## CdZnSSe (P3m1, trigonal), +1.5% biaxial strain in the (11-20) plane
LDA results
electron effective mass: 0.09 electron masses

## ScBi2SbS6 (R3m, rhombohedral)
PBE+D3(BJ) results
electron effective mass: 0.26 electron masses

## WS2 (P63/mmc)
PBE+D3(BJ) results
electron effective mass: 0.50 electron masses

## Mg2GeO4 (P-3m1, trigonal), -0.8% uniaxial strain along [11-20]
r2SCAN+D3(BJ) results
electron effective mass: 0.40 electron masses